Calculated properties

SrSiV2O8 (P-3), Va_O^0 (3-fold site), 36-atom cell
functional: DFT-r2SCAN
mean outward NN displacement Δr around the defect: -0.122 Å
maximum atomic displacement in the host lattice: 1.316 Å

Pd2PtAgO6 (Cmmm)
functional: DFT-r2SCAN
calculated density: 8.798 g/cc
mean nearest-neighbour distance: 2.020 Å
a: 7.278 Å
length of lattice vector b: 10.24 Å
lattice constant c: 3.099 Å
avg. distance from Pt to its 4 NNs: 1.965 Å

CaRhSi (P4/nmm), As_Si, 1 in 8
functional: BEEF-vdW
remark: doubtful: it includes the strain energy of another functional's geometry
substitution energy E_sub: -0.08 eV

SrCaIn2Al2Te8 (P422)
functional: DFT-r2SCAN
enthalpy of formation: -0.93 eV per atom

pyrochlore Lu2Sn2O7, La_Lu, 1 in 8
functional: ωB97X
computed largest Eg near the Fermi energy: 9.549 eV
computed occupied-unoccupied gap: 9.549 eV

As2O3, neutral O vacancy (site 2 of 3) in a sheet, 20-atom cell
functional: DFT-r2SCAN
ionisation energy: 5.45 eV

Mo3Al8 (C2/m)
functional: DFT (LDA)
computed Eg: 0.00 eV

CoNi2Cu (P4/mmm), (110) surface, 7.0 Å film
functional: DFT-PBEsol
net magnetization: 0.74 μ_B/atom

In2NP (P3m1), C substituting for N (site 1 of 3), 1 in 9
functional: DFT (LDA)
computed occupied-unoccupied gap: 0.000 eV

LuWO4 (P2/c)
functional: DFT-PBEsol
mean density of states in a window of roughly ±0.4 eV centred on EF: 0.430 states/eV per atom

hexagonal MnFeP (P-62m), neutral P vacancy (next to 3 Fe and 6 Mn), 27-atom cell, from the pure elements
functional: rMS-RPBEl
remark: doubtful: it includes the strain energy of another functional's geometry
formation energy: 2.71 eV

Y2IrPdC (P4/mmm), Va_Ir^0, 40-atom cell, from the pure elements
functional: DFT-PBEsol
formation energy: 3.64 eV